Computed values

* Mg2GeSiN4 (Pmn21), Mn on Mg's site, in the growth that favours it most: r²SCAN with HSE06 band edges defect formation energy ΔH<sub>D</sub>,q (q = +3, E<sub>F</sub> = E<sub>V</sub>) -0.63 eV, defect formation energy ΔH<sub>D</sub>,q (q = +1, E<sub>F</sub> = E<sub>V</sub>) -0.36 eV
* Ba2Ga6O11 (Pnnm), C on O's site, site 8h at 0.14 0.95 0.16, in the growth that favours it most: r²SCAN with HSE06 band edges (remark: further charges may be stable) defect formation energy ΔH<sub>D</sub>,q (q = +3, E<sub>F</sub> = E<sub>V</sub>) -2.16 eV, defect formation energy ΔH<sub>D</sub>,q (q = +2, E<sub>F</sub> = E<sub>V</sub>) -0.52 eV
* BaGe2O5 (Cmce), interstitial Ba, in the growth that favours it most: r²SCAN with HSE06 band edges defect formation energy ΔH<sub>D</sub>,q (q = +2, E<sub>F</sub> = E<sub>V</sub>) 2.48 eV, defect formation energy ΔH<sub>D</sub>,q (q = +1, E<sub>F</sub> = E<sub>V</sub>) 4.80 eV, defect formation energy ΔH<sub>D</sub>,q (q = 0, E<sub>F</sub> = E<sub>V</sub>) 7.61 eV
* SrLaMgTaO6 (Pc), W on Ta's site, in the growth that favours it most: r²SCAN with HSE06 band edges defect formation energy ΔH<sub>D</sub>,q (q = +1, E<sub>F</sub> = E<sub>V</sub>) -3.54 eV, defect formation energy ΔH<sub>D</sub>,q (q = 0, E<sub>F</sub> = E<sub>V</sub>) 0.62 eV, defect formation energy ΔH<sub>D</sub>,q (q = -1, E<sub>F</sub> = E<sub>V</sub>) 5.26 eV, defect formation energy ΔH<sub>D</sub>,q (q = -2, E<sub>F</sub> = E<sub>V</sub>) 10.32 eV, defect formation energy ΔH<sub>D</sub>,q (q = -3, E<sub>F</sub> = E<sub>V</sub>) 16.29 eV